First-principles data

Q: What does rev-vdW-DF2 with HSE06 band edges give for interstitial Na in alpha-NbO2 in I41/a (with the pure elements as reservoirs) (remark: a lower state may be missing; not checked against measurements)?
A: The midgap formation energy is 0.91 eV and the most stable charge state with the Fermi level at midgap is 1 e.

Q: What does PBEsol give for a random distribution of Si on the Al sublattice of CuAl₂ in I4/mcm, tetragonal (concentration 18% on the aluminum sublattice, 11.9 per 100 sites overall)?
A: The typical nearest-neighbour Si–Si separation is 3.14 Å, the typical separation of Si from its nearest Cu neighbour is 2.48 Å, the typical separation of Si from its nearest Al neighbour is 2.58 Å, the typical nearest-neighbour Cu–Cu separation is 2.41 Å, the typical separation of Cu from its nearest Al neighbour is 2.52 Å and the typical nearest-neighbour Al–Al separation is 2.70 Å.

Task: estimate the rev-vdW-DF2 result for monolayer H-MoTe2 on a polar monolayer of α-In2Se3-type Ga2Te3 (2×2 on √3×√3 cells, rotated by 30°, the polar layer strained to fit, the polar layer's dipole away from H-MoTe2, which lies on its sixfold side) (remark: not checked against measurements; rough, as the gap is nearly or fully closed).
Answer: V(top vacuum) − V(bottom vacuum) -0.600 V

Task: estimate the transition-state theory on PBE0-D3(BJ) result for the gas-phase reaction Rh(Me-amd)(CO)2 + H2 → RhH(CO)2 + HMe-amd (Me-amd: N,N'-dimethylacetamidinato) (remark: not checked against measurements; the saddle lies below the separated products; a lower saddle may have been missed; oxidative addition wasn't searched).
Answer: base-10 logarithm of the per-molecule reaction rate in s⁻¹ at 300 °C and p(co-reactant) = 100 Pa -2.5 and base-10 logarithm of the per-molecule reaction rate in s⁻¹ at 400 °C and p(co-reactant) = 100 Pa -1.5

Task: estimate the HISS result for a regular Si atom (as a self-trapping site) near the interface of amorphous SiO2 on amorphous InGaZnO4 (0.4 Å into the amorphous SiO2 from interface 2, at a site bonded to 4 O) (remark: one site in one model; shallow levels aren't counted).
Answer: q for E_VBM ≤ EF ≤ E_CBM in a-InGaZnO₄ 0.00 e

Q: What does r2SCAN molecular dynamics give for the recoil ejection of F from the surface of (110)-oriented aluminum with 1.1 × 10¹⁴ fluorine atoms/cm² added to its bare surface (outermost F atom with 1 F-Al bond to the surface, 6.581 eV recoil along the outward surface normal, 0.90 nm² cell, 0 K, single trajectory) (remark: the fragment may still share charge with the slab where its flight was stopped)?
A: The magnetisation integrated within the F's atomic spheres at t = 74.97 fs is 0.44 μ_B.

Task: estimate the r2SCAN+rVV10 result for one NH3 molecule in TiSi₂O₆ (amorphous) (remark: not checked against measurements; a learned potential made the glass; in some cells one of the path's saddles is unconfirmed, so the barrier may be too low, or a lower path may be missing, or counted from a lower form of the glass).
Answer: median percolation barrier for permeation through 5 glass cells, each measured from the free gas 0.31 eV, ZPE-corrected Ea for permeation (energy maximum on the lowest-barrier route through the amorphous solid, relative to the free gaseous permeant, median of 5 cells) 0.44 eV, diffusion energy barrier ΔE_diff (top of the easiest pathway through the glass, with the lowest-energy site as zero), median value for 5 cells 1.41 eV and ZPE-corrected diffusion barrier (highest point on the lowest-barrier path through the glass, relative to the most stable site, median of 5 cells) 1.41 eV

Q: What does r2SCAN on r2SCAN+rVV10 geometries give for a C atom (in C8H20N2OTa; bonded to N and 3 C) of the adsorbed product of the step O-Ta(NtBu)(NEt2)2* + H2O → O-Ta(NtBu)(NEt2)(OH)* + HNEt2 (earlier: Ta(NtBu)(NEt2)3 binds at O-H and loses NEt2 as HNEt2) on (0001)-oriented hexagonal La₂O₃ with a hydroxylated surface carrying 10.0 OH sites per nm² (surface concentration Γ = 0.83 nm⁻²) (remark: one of several forms of this termination; the surface is metastable, as it has a lower form; the product may have lower forms)?
A: The Bader atomic charge q(C) in the electronic ground state is 0.53 e.

Task: estimate the r2SCAN result for a Ga atom (neighbours O at 1.82, 1.83, 1.84 and 1.90 Å; nearest metal In at 3.28 Å) in amorphous In-Ga-Zn oxide (In:Ga:Zn = 10:1:1) (defect-free, quenched sample 5) (remark: not checked against measurements; a learned potential made the glass).
Answer: initial-state Ga 1s core-level binding energy shift relative to the Ga average in the defect-free film -0.32 eV

Task: estimate the r2SCAN-D4//ωB97X-D3(BJ) result for the product complex of the gas-phase protolysis Cu(hfac)(vtms) + HI → Cu(vtms)I + Hhfac (singlet; Hhfac: hexafluoroacetylacetone (enol), hfac: hexafluoroacetylacetonate, vtms: vinyltrimethylsilane, SiC5H12) (remark: not checked against measurements).
Answer: enthalpy change from the free reactants at 298 K -20.9 kJ mol⁻¹

Task: estimate the HISS result for Si_Hf–C_O in baddeleyite-type HfO₂ (4-coordinate O site, mean O–Hf bond length 2.20 Å, spin-only moments 1 μB (charge -1) and 0 μB (charge -2)) (remark: one charge is never the lowest (negative U); such values missed their lab check).
Answer: luminescence band width at 0 K for capture of an electron by the defect with charge -1 0.53 eV

Task: estimate the r2SCAN+rVV10 result for lanthanum-doped HfO₂ in the polar Pca2_1 phase, La on 6.25% of cation sites with compensating V_O on 1.56% of O sites (epitaxially strained to the (111) plane of the polar phase at -1% biaxial strain, in its own lowest-energy orientation, single Hf₃₀La₂O₆₃ SQS) (remark: not checked against measurements).
Answer: relative energy with respect to the ferroelectric Pca2_1 film 0.0 meV per formula unit

Task: estimate the PBEsol ΔSCF on r2SCAN+rVV10 geometries result for a surface O atom (bonded to Ir, and to W of the adsorbate; 0.8 Å above the adsorbate-free surface's top heavy atom) beside intact adsorbed WOCl4 on Ir(111), with a quarter layer of O in fcc hollows (2×2) (coverage 0.98 per nm²) (remark: its lab check passed, but had no case like this; partly dissociated, with a bond stretched by over 18%; at best metastable, as a reacted form is lower; a bond of the surface opens).
Answer: binding energy of the O 1s photoemission line (zero at the Fermi level, calibrated using one measured line) 530.21 eV

Q: What does LDA on r2SCAN+rVV10 geometries give for a free-standing (011) film of 8 cation layers cut from polar orthorhombic (Pca21) Hf0.5Zr0.5O2 (polar axis c, Hf and Zr in alternate planes, with 3 × (O replaced by 2 F) on each face per 37 Å² cell) (remark: not checked against measurements)?
A: The E_vac(P+ face) − E_vac(P− face) is -0.32 eV.

Task: estimate the r2SCAN result for interstitial H near the interface of ZrO₂/SiO₂ on Si(001) (4.9 Å on the ZrO₂ side of interface 2, the first interface of SiO₂ with ZrO₂, bonds to 1 O (q = +1), to 3 Zr (q = -1)) (remark: one site in one model; shallow levels aren't counted).
Answer: charge state of lowest formation energy over the whole Si band gap -1 e

Task: estimate the TASK on r2SCAN geometries result for C-doped GaSb (F-43m, 6.25% of Ga sites substituted, 1.1×10²¹ cm⁻³) (periodic dopant array, charge state q = 0, cell fixed to the undoped r2SCAN+rVV10 lattice, no SOC) (remark: not checked against measurements; its carriers are neither clearly free nor bound; the conduction band edge is ill-defined).
Answer: shift of the lowest split CBM level upon doping -1.021 eV, spectral weight of the lowest sublevel of the split CBM 53 %, energy of the second-lowest split conduction-band-edge level in the doped crystal relative to the undoped edge 0.671 eV, Bloch spectral weight of the next-to-lowest level of the split CB edge 33 %, doping-induced conduction band edge shift ΔEc for the third split level from the bottom 1.016 eV and SW of the third-lowest conduction-band-edge sublevel 10 %

Task: estimate the HSE06 result for the point defect Rh_Al in corundum (Al₂O₃) (charge +2, spin 1, about C1 symmetry, nucleus: O with 3 Al at 1.90 to 2.08 Å and 1 Rh at 1.95 Å, 1.95 Å from the atom with the most spin).
Answer: p contribution to the site's PAW-sphere spin magnetisation 0.039 electrons

Task: estimate the r2SCAN result for an H atom (neighbours Zn at 1.73 Å (which has 4 O), In at 1.99 Å (4 O); nearest O at 2.51 and 2.57 Å) at interstitial H (charge -1; as H on metal; nearest metals Zn at 1.7 Å, In at 2.0 Å, Ga at 3.0 Å, In at 3.3 Å and Zn at 3.4 Å) in non-crystalline In–Ga–Zn oxide with [In]:[Ga]:[Zn] = 3:2:1 (remark: such values missed their lab check, which had only other elements; a learned potential made the glass; usually not the lowest form at this charge; includes a lasting rearrangement of the glass).
Answer: C_Q(²H) 0.063 MHz and EFG asymmetry parameter η 0.04

Q: What does RPBE//r2SCAN+rVV10 give for the ligand transfer Cl* + HCOOH → HCOO* + HCl, which hands HCOO to a top Cu atom (originally bonded to 3 Cl) on CuCl(110) (1.60 nm² cell) (remark: not checked against measurements; the whole slab distorted, so it may not be the real surface)?
A: The ΔE_ads before reaction (negative if bound) is 0.02 eV, the reaction energy at infinite separation of both reactants and products is 0.73 eV, the energy of the adsorbed products relative to the separated reactants, before desorption is 0.88 eV and the desorption energy of the volatile product is -0.15 eV.

Q: What does r2SCAN give for an O atom (bonded to 1 In and 2 Ga at 1.84 to 2.19 Å) in non-crystalline In–Ga–Zn oxide with [In]:[Ga]:[Zn] = 2:3:1 (pristine, quenched model 6) (remark: such values missed their lab check; a learned potential made the glass)?
A: The electric quadrupole coupling constant C_Q of the O-17 nucleus is 4.97 MHz and the EFG asymmetry parameter η is 0.10.

Task: estimate the HISS result for interstitial Ga atom in the vicinity of the a-Al₂O₃/a-InGa₃Zn₂O₈ interface (within amorphous Al₂O₃, 5.2 Å off interface 2, attached to 4 O in charge state q = +3, to 1 O in charge state q = +1) (remark: one site in one model; the same calculation in HSE06 missed its lab check).
Answer: effective correlation energy U for defect charge q = +2 -0.42 eV

Q: What does r2SCAN give for S_N–C_N in 2H-AlN (in the q = 0 charge state)?
A: The net Bader charge of one aluminum atom located 4.3 Å from the centre of the defect is 2.40 e, the 4-atom average of the N net atomic charge (Bader) at 4.5 Å from the defect center is -2.40 e and the net Bader charge of one nitrogen atom located 6.3 Å from the centre of the defect is -2.41 e.

Task: estimate the transition-state theory with Eckart tunneling on PW6B95-D3(BJ)//ωB97X-D3(BJ) result for the gas-phase addition MoOCl3 + HI → Mo(OH)Cl3I (remark: not checked against measurements; may be far slower at low pressure).
Answer: log10(k∞/cm³ molecule⁻¹ s⁻¹) at 100 °C -20.3, log10(k∞/cm³ molecule⁻¹ s⁻¹) at 200 °C -19.1, log10(k∞/cm³ molecule⁻¹ s⁻¹) at 300 °C -18.2 and log10(k∞/cm³ molecule⁻¹ s⁻¹) at 400 °C -17.5

Task: estimate the rev-vdW-DF2 result for a bilayer of GaSe-type In2SSe (S-In-In-Se from the bottom) in AbbA CaaC stacking (sites lettered from the bottom, anions in capitals) (remark: not checked against measurements).
Answer: potential step (top vacuum minus bottom vacuum) 387.6 mV, interlayer shear phonon frequency with the layers treated as rigid 13.6 1/cm and rigid-layer breathing mode frequency 24.6 1/cm

Q: What does rev-vdW-DF2 give for the elementary step HfHNF* → HfHN* + F* at the Hf/N-terminated (100) surface of HfN?
A: The Hf–F distance in the transition state, breaking bond is 3.64 Å, the ν‡ (magnitude of the imaginary frequency, fixed slab) is 72 1/cm, the net atomic Bader charges summed over the adsorbate in the transition state is -1.38 e and the ZPE difference between transition state and initial state is -0.02 eV.

Task: estimate the r2SCAN + T-matrix and Boltzmann transport result for interstitial Ni in monoclinic ZrO2 in P21/c (charge +2, no free-carrier scattering, 1e20 defects/cm³) (remark: this method missed its lab check on dopants that give free carriers; the defect's scattering is probably a little low; the host's anharmonic force constants fit less well than usual).
Answer: average rate of phonon scattering by defects at 1.5 THz 3.3 ns⁻¹, average rate of phonon scattering by defects at 2 THz 7.3 ns⁻¹, average rate of phonon scattering by defects at 3 THz 36 ns⁻¹, average rate of phonon scattering by defects at 4 THz 100 ns⁻¹, average rate of phonon scattering by defects at 6 THz 140 ns⁻¹ and average rate of phonon scattering by defects at 8 THz 140 ns⁻¹

Task: estimate the r2SCAN result for CuPd in Pm3̄m, cubic ([111] tensile deformation with full transverse and shear relaxation) (remark: not checked against measurements; in r2SCAN an instability sets in before the peak).
Answer: ε_eng at peak tensile stress 20 %

Q: What does ωB97M-V//r2SCAN+rVV10 give for the ligand transfer F* + Al(CH3)3 → CH3* + AlF(CH3)2, which hands CH3 to a top Al atom (originally bonded to 5 F) on a-AlF₃ (simulation cell with a 1.39 nm² cross-section parallel to the surface) (remark: not checked against measurements; one site of one small amorphous model)?
A: The energy of the most stable bound configuration located relative to reactants at infinite separation is -2.54 eV and the reaction energy from the most stable bound state found to the separated products is 2.28 eV.

Task: estimate the r2SCAN molecular dynamics result for the recoil ejection of ZnBr from the surface of initially bare amorphous InGaZnO₄, with O replaced by 2 Br at 0.9 per nm² (E_kick = 12.58 eV away from the surface along its normal, on ZnBr as a whole incl. bridging ligands, single run, 2 Zn-O, 1 Zn-Br and 1 Br-Zn anchoring bonds, Zn 1.53 Å below the topmost atom, 1.16 nm² cell, 0 K) (remark: a learned potential made the glass).
Answer: outward normal displacement Δz of ZnBr at 106.15 fs 3.52 Å, outward normal displacement Δz of ZnBr at 130.15 fs 4.05 Å, outward normal displacement Δz of ZnBr at 157.14 fs 4.54 Å and outward normal displacement Δz of ZnBr at 187.14 fs 5.03 Å

Task: estimate the HSE06 result for a Si dangling bond back-bonded to three C atoms near the interface of SiO₂ on the polar (0001) and (000-1) faces of 4H-SiC (0.8 Å into the 4H-SiC from interface 1, the Si face, (0001), of 4H-SiC against SiO2, total charge 0, reaction: among the atoms of Si-H + H2S, a step that breaks Si-H and S-H and forms Si-H, Si-S and O-H) (remark: one path at one site in one model; a more direct path may be much lower; not checked against measurements).
Answer: forward activation energy 1.45 eV and reverse barrier 0.55 eV

Task: estimate the r2SCAN+rVV10//rev-vdW-DF2 result for the reaction MoO2(acac)2* → MoO(acac)2* + O* on Mo(110) precovered with 4.6 NH per nm² (1.75 nm² cell, acac: acetylacetonate) (remark: the same calculation in rev-vdW-DF2 missed its lab check on clean surfaces' barriers; the barrier may be too high, as the path starts above the reactants' lowest state; the layer rearranges into a higher form than its reference, and a lower one may exist).
Answer: activation barrier relative to the adsorbed reactant 0.69 eV and transition-state energy relative to the gas-phase reactant -5.46 eV

Q: What does r2SCAN+rVV10 give for a free-standing (010) film of 6 cation layers cut from polar orthorhombic (Pca21) ZrO2 (polar axis c, 2×1 cell, bare, doped with 1 La for Zr and 1 interstitial H per 54 Å² cell, dopants in the second cation layer) (remark: not checked against measurements; the k-mesh can miss a band edge)?
A: The ionisation potential of the dopant-side surface is 7.92 eV, the ionization energy at the surface far from the dopants is 7.99 eV, the electron affinity (EA) at the face closest to the dopants is 3.94 eV, the electron affinity χ on the far side of the film is 4.01 eV and the calculated band-gap energy (counting any surface states) is 3.98 eV.